First-principles data

1. orthorhombic MnZr₃O [Cmcm, No. 63]: r2SCAN bulk modulus B0 163 GPa
2. tetragonal K₂NiH₄ [I4/mmm, No. 139], constrained to the Rb₂NiH₄ lattice: r2SCAN bulk modulus B0 9 GPa
3. Ca2Mg5Si3 [P4mm]: PET-MAD-S 1.6 (machine-learned potential) bulk modulus B0 48 GPa
4. CaSc2O4 [Fd-3m]: HSE06 bulk modulus B0 146 GPa
5. tetragonal YTiVIr₂ [I4̄m2, No. 119]: PBEsol bulk modulus B0 172 GPa
6. trigonal HfWSe₄ [P3̄m1, No. 164]: r2SCAN+rVV10 bulk modulus B0 39 GPa
7. Au3Cu [I4/mmm]: r2SCAN bulk modulus B0 155 GPa
8. rhombohedral Zr₅Al₂B₃ [R3̄m, No. 166]: PET-OMat-S (machine-learned potential) bulk modulus B0 99 GPa
9. trigonal Hg₅ZnS₂Te₄ [P3m1, No. 156], constrained to the Cd₅ZnS₂Te₄ lattice: PBEsol bulk modulus B0 51 GPa
10. Hf3TiPd12 [P-3m1]: SevenNet-0 (machine-learned potential) bulk modulus B0 172 GPa
11. tetragonal LiPt₄PdSb [P4/mmm, No. 123]: PET-MAD-S 1.6 (machine-learned potential) bulk modulus B0 155 GPa
12. monoclinic Ni₃Au₃Sn₂ [Pm, No. 6]: PET-OMat-S (machine-learned potential) bulk modulus B0 123 GPa